## wurtzite gallium nitride (P63mc, #186), nitrogen-nitrogen pair (N_i–N_i), charge +1, spin 1/2, about C1 symmetry, nucleus: N with 2 N at 1.34 to 1.40 Å and 1 Ga at 1.87 Å, part of the defect and with the most spin, mean of 2 alike
PBEsol on HSE06 geometries results
isotropic ¹⁴N hyperfine coupling a: 14.4 MHz
axial ¹⁴N hyperfine coupling b (A∥ = a + 2b): 20.1 MHz
quadrupole coupling eQVzz/h of ¹⁴N: 4.15 MHz
net spin on the atom (in its Voronoi cell): 0.342 electrons

## amorphous Si3N4 with surface densities of 4.3 NH2 and 4.3 NH per nm², reaction [C5H7O2]* + RuO4 → [C5H7O2]O2RuO2* at a full inhibitor layer of acetylacetone (enol) (bound by Hacac + NH2* → C5H7O2* + NH3; 3.4 per nm²), less one molecule per cell,, 1.16 nm² cell, gas at 10 Pa
transition-state theory on r²SCAN+rVV10 results
remark: not checked against measurements; an unconfirmed saddle; its edge-sharing tetrahedra may be unusually reactive; one patch of a glass that a learned potential made; the product can fall back, so it assumes a further step that takes 1 s; the slab has a lower form; with estimated vibrations
log10 of the net rate per site in s⁻¹, ignoring competing reactions (150 °C): 2.8
log10 of the net rate per site in s⁻¹, ignoring competing reactions (250 °C): 2.3
log10 of the net rate per site in s⁻¹, ignoring competing reactions (350 °C): 1.2